Computed values

According to r²SCAN, BaCaAg4 (Pmma) (2 + 2 superlattice) has a R(589 nm) of 64.65 %, a RI at 589 nm of 1.587, an extinction coefficient at 589 nm of 3.356, a RI at 193 nm of 0.992 and an extinction coefficient at 193 nm of 1.423.

According to r²SCAN, Ir2SnGe (P-3m1) (4 + 4 superlattice) has a R(589 nm) of 61.35 %, a RI at 589 nm of 2.166, an extinction coefficient at 589 nm of 3.520, a RI at 193 nm of 1.878 and an extinction coefficient at 193 nm of 2.585.

At the GGA-PBEsol level, HgCdOTe (P-4, no. 81) (2 + 2 superlattice) shows a R(589 nm) of 34.07 %, a RI at 589 nm of 3.067, an extinction coefficient at 589 nm of 1.438, a RI at 193 nm of 1.531 and an extinction coefficient at 193 nm of 1.913.

According to GGA-PBEsol, Cu2HgSbSe2S2 (Cm, no. 8) (2 + 2 superlattice) has a R(589 nm) of 37.77 %, a RI at 589 nm of 3.255, an extinction coefficient at 589 nm of 1.679, a RI at 193 nm of 1.724 and an extinction coefficient at 193 nm of 1.920.

According to DFT-LDA, Pb2PtYb (P4/mmm, no. 123) has a R(589 nm) of 70.02 %, a RI at 589 nm of 2.035, an extinction coefficient at 589 nm of 4.235, a RI at 193 nm of 1.292 and an extinction coefficient at 193 nm of 1.933.

At the r²SCAN level, NiSnN2 (I-42d) (remark: doubtful: a missing or small moment may come from starting with too little spin, or none) shows a R(589 nm) of 42.66 %, a RI at 589 nm of 1.715, an extinction coefficient at 589 nm of 2.143, a RI at 193 nm of 1.510 and an extinction coefficient at 193 nm of 1.513.

At the r²SCAN level, PdNbTa (P4/mbm, no. 127) (1 + 1 superlattice) shows a R(589 nm) of 61.85 %, a RI at 589 nm of 3.140, a RI at 193 nm of 1.327 and an extinction coefficient at 193 nm of 2.232.

At the r²SCAN level, AlNbZr (P4/nmm, no. 129) shows a R(589 nm) of 48.56 %, a RI at 589 nm of 2.945, an extinction coefficient at 589 nm of 2.709, a RI at 193 nm of 1.509 and an extinction coefficient at 193 nm of 1.892.

According to GGA-PBEsol, CrN (Pnma) (remark: doubtful: two programs disagree under PBEsol) has a R(589 nm) of 58.41 % and an extinction coefficient at 589 nm of 3.591.

According to r²SCAN, ordered ZrIn0.5Al0.25Ga0.25 (Cmmm, no. 65) (1 + 1 superlattice) (remark: doubtful: differences from other cells or methods may come from unequal k-meshes, smearings or other settings) has a R(589 nm) of 47.17 %, a RI at 589 nm of 3.123, an extinction coefficient at 589 nm of 2.578, a RI at 193 nm of 1.629 and an extinction coefficient at 193 nm of 2.550.

At the GGA-PBEsol level, Hg3Cd3S4Se2 (P1, no. 1) (2 + 2 superlattice) shows a R(589 nm) of 26.98 %, a RI at 589 nm of 3.019, an extinction coefficient at 589 nm of 0.622, a RI at 193 nm of 2.054 and an extinction coefficient at 193 nm of 1.431.

At the GGA-PBEsol level, SnCo4U (F-43m, no. 216) shows a R(589 nm) of 62.35 %, a RI at 589 nm of 3.652, an extinction coefficient at 589 nm of 4.143, a RI at 193 nm of 1.346 and an extinction coefficient at 193 nm of 2.392.

At the GGA-PBEsol level, SnGaHf4 (P4/mcc, no. 124) (1 + 1 superlattice) shows a R(589 nm) of 42.30 %, a RI at 589 nm of 3.446 and an extinction coefficient at 193 nm of 2.679.

According to SCAN, PdTa2 (I4/mcm, no. 140) has a R(589 nm) of 59.75 %, a RI at 589 nm of 3.212, an extinction coefficient at 589 nm of 3.766, a RI at 193 nm of 1.696 and an extinction coefficient at 193 nm of 2.076.

According to DFT-LDA, AuBaAs (P63/mmc, no. 194) has a R(589 nm) of 50.78 %, a RI at 589 nm of 3.198, an extinction coefficient at 589 nm of 2.892, a RI at 193 nm of 1.589 and an extinction coefficient at 193 nm of 1.720.

At the r2SCAN-L level, Cr2CN (P-6m2) (1 + 1 superlattice) shows a R(589 nm) of 63.82 %, a RI at 589 nm of 3.616, an extinction coefficient at 589 nm of 4.321, a RI at 193 nm of 2.057 and an extinction coefficient at 193 nm of 2.727.